Relaxed structures from a DFT study of SiH4 adsorbed on Si-terminated C54-TiSi2(111) precovered with 4.4 CH3CH(CH3)O per nm²

They can include metastable forms and reference structures, such as a clean host or a free molecule. Learned potentials proposed many of the starting structures, and made any amorphous part.

A slab (C18H46O6Si49Ti24), relaxed in rev-vdW-DF2 with the first 30 atoms held:
143
Lattice="11.8869 0 0 -3.2621 11.4608 0 0 0 27.5" pbc="T T F"
Si 0.07 2.651 6
Si 6.014 2.651 6
Si 2.945 6.471 6
Si 8.889 6.471 6
Si -0.123 10.292 6
Si 5.82 10.292 6
Si 3.042 1.896 6.934
Si 8.986 1.896 6.934
Si -0.026 5.716 6.934
Si 5.917 5.716 6.934
Si 2.849 9.536 6.934
Si 8.792 9.536 6.934
Ti 5.072 0.384 7.256
Ti 11.016 0.384 7.256
Ti 2.004 4.204 7.256
Ti 7.947 4.204 7.256
Ti -1.065 8.024 7.256
Ti 4.879 8.024 7.256
Ti -0.968 3.448 8.19
Ti 4.975 3.448 8.19
Ti 1.907 7.269 8.19
Ti 7.85 7.269 8.19
Ti -1.162 11.089 8.19
Ti 4.782 11.089 8.19
Si 1.062 1.936 8.512
Si 7.005 1.936 8.512
Si 3.937 5.757 8.512
Si 9.88 5.757 8.512
Si 0.868 9.577 8.512
Si 6.812 9.577 8.512
Si 9.92 1.196 9.445
Si 6.854 5.015 9.447
Si -2.115 8.848 9.437
Si 3.999 1.207 9.468
Si 0.924 5.009 9.454
Si 3.827 8.857 9.458
Si 2.941 3.451 9.718
Si 8.874 3.455 9.713
Si -0.136 7.265 9.713
Si 5.802 7.27 9.719
Si 8.66 11.087 9.734
Si 2.733 11.088 9.751
Si 8.771 6.473 10.516
Si -0.087 2.678 10.557
Si 5.868 2.701 10.578
Si 2.818 6.515 10.565
Si -0.219 10.414 10.599
Si 5.74 10.358 10.676
Ti 7.898 1.211 11.095
Ti -1.047 4.988 11.129
Ti 4.859 5.007 11.122
Ti 1.81 8.825 11.082
Ti 7.792 8.787 11.059
Ti 1.956 1.239 11.17
Ti 1.914 4.208 11.87
Ti 7.803 4.206 11.879
Ti -1.156 8.005 11.895
Ti 4.796 8.063 11.903
Ti 4.977 0.415 11.986
Ti 10.859 0.36 12.005
Si 9.846 2.737 12.232
Si 0.933 6.52 12.248
Si 6.716 6.504 12.211
Si -2.183 10.34 12.168
Si 3.768 10.351 12.191
Si 3.974 2.744 12.255
Si 9.052 6.388 12.852
Si 0.239 9.819 12.916
Si 6.307 2.461 13.131
Si 0.228 2.603 13.067
Si 3.266 6.266 13.082
Si 6.418 9.366 13.392
O 6.628 11.078 13.693
O 0.723 11.058 13.988
H 2.141 0.5 14.356
H 10.467 4.887 14.565
H 9.325 1.304 14.665
O 0.501 2.942 14.707
H 7.615 4.737 14.734
O 3.614 6.129 14.723
O 6.401 2.244 14.799
O 7.19 8.937 14.803
H 4.093 11.335 14.876
C 2.997 0.136 14.957
C 9.505 0.256 14.964
H 7.087 6.876 14.951
H 3.897 2.107 15.052
H 1.898 5.153 15.348
H 1.41 7.595 15.291
H -1.205 9.662 15.312
H 11.586 0.556 15.495
C -0.945 4.751 15.547
H 9.401 7.658 15.492
C 4.958 11.13 15.522
H 10.543 2.663 15.606
C 7.076 4.429 15.644
H 6.031 4.768 15.556
H -0.124 5.475 15.632
C 7.233 7.755 15.604
C 3.612 1.282 15.718
C -0.463 3.319 15.716
H 5.044 10.049 15.686
H 8.198 2.606 15.753
C 7.14 2.927 15.822
C 2.642 5.863 15.755
C -0.708 10.468 15.872
C 10.658 0.183 15.952
C 1.959 7.168 16.146
H 5.134 7.791 16.143
H 4.507 0.948 16.257
H 10.194 4.981 16.322
C 8.61 7.7 16.256
H 7.556 10.611 16.279
H 2.872 1.665 16.438
H 0.157 10.047 16.408
H 8.03 0.136 16.499
H 7.546 4.931 16.503
H 2.716 7.901 16.464
H 3.804 4.248 16.607
C 6.116 7.792 16.638
H -1.427 10.852 16.613
H 10.421 0.803 16.829
C 3.364 5.205 16.921
H 8.701 6.815 16.902
H 8.767 8.595 16.877
H 1.248 7.013 16.974
C 0.173 3.088 17.079
H 0.533 2.056 17.181
C 6.592 2.515 17.185
H 1.026 3.765 17.218
H 6.549 1.424 17.287
H 5.578 2.916 17.332
H 4.166 5.858 17.294
H 6.173 6.905 17.287
H 6.206 8.687 17.274
H 2.513 10.361 17.367
H 2.668 5.014 17.751
H -0.559 3.284 17.878
H 7.239 2.915 17.981
Si 2.642 9.922 18.784
H 3.84 9.047 18.926
H 1.421 9.166 19.183
H 2.794 11.118 19.66
